- Na3BrCl2 [P-3m1]: r2SCAN heat of formation -2.00 eV/atom
- CuZn3InS5 [P1]: r2SCAN heat of formation -0.84 eV/atom